Compound, Symmetry, System, Theory, Remark, Result
Sc4As3S, Cmmm, -, OFR2, -, DOS near EF (about ±0.4 eV) 0.264 states/eV per atom
Zr3Ti3SiAs2, P31m, "point defect Bi(As), substituted fraction x = 1/6", HISS, -, DOS near EF (about ±0.4 eV) 0.335 states/eV per atom
Pd8Cu3, C2/m, -, vdW-DF-cx, -, DOS near EF (about ±0.4 eV) 1.239 states/eV per atom
Nb14RuPt, Cmmm, "neutral point defect Pt(Nb) (site 2 of 6), simulation box of 32 atoms", r²SCAN, -, DOS near EF (about ±0.4 eV) 0.795 states/eV per atom
CoNiInSb, Pmma, "neutral point defect V(In), simulation box of 32 atoms", SOGGA11, -, DOS near EF (about ±0.4 eV) 0.783 states/eV per atom; DOS spin polarization near EF -31.60 %; net spin magnetisation per cell 6.939 Bohr magnetons; largest on-site spin moment 1.028 Bohr magnetons
MgTaNi2, P4/mmm, "point defect Nb(Ta), substituted fraction x = 1/8", vdW-DF, -, DOS near EF (about ±0.4 eV) 0.711 states/eV per atom
Ir4Ag3, Fmmm, -, LDA, -, DOS near EF (about ±0.4 eV) 0.768 states/eV per atom
RuCo2CuAl4, R-3m, "neutral point defect V(Co), simulation box of 32 atoms", optB86b-vdW, -, DOS near EF (about ±0.4 eV) 0.497 states/eV per atom
Cs2NaNbOF5, I4mm, -, LDA, "doubtful: the average over energy may be far from the value at the Fermi level itself, and can even change the other way", DOS near EF (about ±0.4 eV) 0.300 states/eV per atom
Ni3AgIn2, P-6m2, -, HSE06, -, DOS near EF (about ±0.4 eV) 0.420 states/eV per atom
wolfram, Pm-3n, -, MGGAC, -, DOS near EF (about ±0.4 eV) 0.348 states/eV per atom
ZrCo2Zn, P4/mmm, -, BEEF-vdW, -, DOS near EF (about ±0.4 eV) 0.347 states/eV per atom